DFT results

orthorhombic CuYO₃(100) surface (Pnma, no. 62), 6.2 Å film by HSE06 -> ionization energy 6.87 eV
trigonal Ga₄In₂As₃Sb₃(101̄0) surface (P31m, no. 157), 19.1 Å film by HISS+SOC -> ionization energy 4.94 eV
NiSiSe, slab cut parallel to the (100) plane, about 8 Å thick by HISS+SOC -> ionization energy 5.05 eV
Pb5SSe3Te (I4mm), (100) surface, 6.5 Å film by HSE06 -> ionization energy 4.76 eV
triclinic LiCl₂(100) surface (P1̄, no. 2), 14.0 Å film by SG4 -> ionization energy 6.87 eV
RbBrF2 (R-3m), (11-20) surface, 4.6 Å film by optB88-vdW -> ionization energy 6.62 eV
rhombohedral ScRbTe₂(112̄0) surface (R3̄m, no. 166), 10.6 Å film by PBEsol -> ionization energy 4.09 eV
orthorhombic ZnHg₃CdTe₅(100) surface (Imm2, no. 44), 6.8 Å film by PBEsol -> ionization energy 4.93 eV
InGa3N4 (I-42m), (100) surface, 4.6 Å film by HISS -> ionization energy 5.66 eV
MnS₂ (manganese disulfide), Fe atom occupying a Mn lattice site (Fe_Mn) in a sheet, 25% Fe by HSEsol (remark: doubtful: the cells may be in different spin or electronic states, so their differences needn't come from the stated change) -> ionization energy 5.99 eV
orthorhombic Al₅PAsSb₃(010) surface (Imm2, no. 44), 4.2 Å film by PBEsol -> ionization energy 4.91 eV
rhombohedral HgZrS₂(112̄0) surface (R3̄m, no. 166), 3.6 Å film by HSE06 -> ionization energy 6.08 eV
orthorhombic Hg₂CdSeTe₂(010) surface (Cmc2₁, no. 36), 11.7 Å film by r²SCAN -> ionization energy 5.35 eV
monoclinic ZnAg₂CaF₈(010) surface (C2/m, no. 12), 6.9 Å film by r²SCAN -> ionization energy 7.94 eV
MgCN2, (11-20) film, about 8 Å thick by HISS+SOC -> ionization energy 6.46 eV
tetragonal PdSrTe(110) surface (I4₁md, no. 109), 4.7 Å film by SCAN+rVV10 -> ionization energy 3.88 eV
Pb2SSe, sheet by r²SCAN (remark: doubtful) -> ionization energy 4.54 eV
Ge5Te6 (C2/m), (110) surface, 11.6 Å film by mTASK -> ionization energy 4.61 eV
rhombohedral Al₃InAs₃Sb(112̄0) surface (R3m, no. 160), 4.2 Å film by r²SCAN -> ionization energy 5.64 eV
rhombohedral Pb₃MgS₄(112̄0) surface (R3̄m, no. 166), 6.1 Å film by HSE06 -> ionization energy 5.00 eV
Li2Nb2Se3S (P3m1), (11-20) surface, 5.2 Å film by r2SCAN+D3(BJ)-ATM -> ionization energy 4.63 eV
A-type lanthana(101̄1) surface, 8.9 Å film by TASK -> ionization energy 1.80 eV
orthorhombic VAgK₂S₄(010) surface (Fddd, no. 70), 12.8 Å film by HSE06 -> ionization energy 5.37 eV
hexagonal AuCaSb(101̄0) surface (P6₃mc, no. 186), 4.0 Å film by HSE06 -> ionization energy 3.72 eV
La2YIn3Te6 (C2/m), (010) surface, 13.3 Å film by PBEsol -> ionization energy 3.52 eV
trigonal Y₃As₂Bi(101̄0) surface (P3̄m1, no. 164), 7.2 Å film by HSE06 (remark: doubtful: this k-mesh is coarse for a metal) -> ionization energy 4.14 eV
orthorhombic MoYN₃(100) surface (Ama2, no. 40), 3.7 Å film by r²SCAN -> ionization energy 4.49 eV
HgPtCl6 (C2/m), sheet, 1 layer by HSE06+D3 -> ionization energy 7.63 eV
monoclinic CaRb₂Br₄(110) surface (C2/m, no. 12), 8.2 Å film by LDA -> ionization energy 6.57 eV
monoclinic AmI₂ (americium(II) iodide) (P2₁/c, no. 14), (001) facet, 7.6 Å film by PBEsol -> ionization energy 4.32 eV
CsICl6 (R-3m), (11-20) surface, 10.0 Å film by r²SCAN -> ionization energy 7.50 eV
cubic MnTiF₆ (manganese(II) hexafluorotitanate) (Fm3̄m, no. 225), (001) facet, 11.9 Å film by HSE06 -> ionization energy 8.42 eV